Simulation summary

* huanzalaite (magnesium tungstate), +0.5% biaxial strain parallel to (001): DFT-HSE06 calculated direct gap Eg,dir 4.963 eV, harmonic mean of the directional hole effective masses 2.375 mₑ, E(ε) − E(0) 0.269 meV per atom, direction-averaged in-plane stress σip (positive for tension) 1.292 GPa [experiment: unstrained MgWO4 (wolframite, P2/c): band gap 4.06 eV (direct, optical absorption)]
* C3H6N10O3 (P1), 8 GPa: DD-r2SCANH calculated band gap 2.8 eV
* RhC4N2H4Br2 (Cmmm): r2SCAN+rVV10 (remark: doubtful) unit-cell parameter c 3.819 Å
* CdHgZn8Se6Te4 (C2): DFT-HSE06 calculated direct gap Eg,dir 1.471 eV
* CaBSbO5 (P3_121): DFT-r2SCAN average volume per atom 13 Å³ per atom
* In2NBi (P4/nmm), lattice parameters set to La2NBi values: PBEsol+SOC electronic density of states near the Fermi level (within about 0.2 eV) 0.536 states/eV per atom
* Sc2BiSbSe6 (Cm), [001]–[010] shear strain: +3%: r2SCAN+D3(BJ) E(ε) − E(0) 2.348 meV per atom, σ_shear 0.966 GPa
* NiAgCu2 intermetallic (P2/m), +2% biaxial strain parallel to (100): DFT-r2SCAN electronic density of states near the Fermi level (within about 0.2 eV) 0.471 states/eV per atom, Fermi velocity averaged over the Fermi surface 5.407 10⁵ m/s, E(ε) − E(0) 7.858 meV per atom, direction-averaged in-plane stress σip (positive for tension) 4.857 GPa
* Mo2Cr3C2 (C2/m): DFT-PBEsol (remark: doubtful: the average over energy may be far from the value at the Fermi level itself, and can even change the other way) electronic density of states near the Fermi level (within about 0.2 eV) 0.678 states/eV per atom
* SrCaMgPAs (Cmc21), +3.6% biaxial strain in the (100) plane: PBEsol+D3(BJ) calculated direct gap Eg,dir 1.110 eV
* B2PAs (R3m): DFT-HSE06 calculated band gap 1.8 eV
* hafnium platinum silicide (Hf2PtSi2) (C2/m): PET-OMat-S (machine-learned potential) softest optical mode frequency at q = 0 (negative if unstable) 74.36 cm-1
* AlIn intermetallic (Pmmn): DFT-PBEsol (remark: doubtful: the k-mesh, or the interpolation on it, may be too coarse) electronic density of states near the Fermi level (within about 0.4 eV) 0.440 states/eV per atom
* Y2ScCu9 intermetallic (R-3m): SevenNet-0 (machine-learned potential) ΔEf -0.2 eV per atom
* BaLa2Ir intermetallic (R-3m), +0.5% biaxial strain parallel to (0001): DFT-r2SCAN average volume per atom 42 Å³ per atom
* palladium platinum boride (PdPtB) (Cm): DFT-r2SCAN ΔEf -0.3 eV per atom
* CaIn2SiO6 (Cc), -3.6% biaxial strain in the (001) plane, other dimensions held: DFT-r2SCAN (remark: doubtful) harmonic mean of the directional hole effective masses 2.154 mₑ
* normal spinel magnesium aluminate, [111] axis strained by +1.5%, remaining dimensions unchanged: DFT-PBEsol optical transition energy (median) 12.32 eV, E(ε) − E(0) 2.312 meV per atom, uniaxial stress (+ tensile, − compressive) 5.612 GPa
* Fe5Co2Pt (R3m), +1.5% biaxial strain in the (0001) plane: PBEsol+DMFT largest long-lived d-shell local moment in the paramagnetic state 2.340 μ_B, maximum equal-time d-shell moment 2.633 μ_B
* Ti3Ir2PdZnIn2 (Amm2): DFT (LDA) (remark: doubtful: it includes the strain energy of another functional's geometry) ΔEf -0.5 eV per atom
* CsAlS2 (C2/c), -2.25% uniaxial strain along [010]: GW (G0W0 from HSE06) calculated direct gap Eg,dir 5.712 eV
* La2Pt3In3 intermetallic (Amm2): optB88-vdW electronic density of states near the Fermi level (within about 0.2 eV) 0.484 states/eV per atom
* NbPtIn intermetallic (P-62m): DFT (LDA) electronic density of states near the Fermi level (within about 0.2 eV) 0.791 states/eV per atom
* silver nickel iodide (AgNiI4) (C2), [010]–[100] shear strain: +4.5%: DFT (LDA) largest on-site spin moment 1.070 μ_B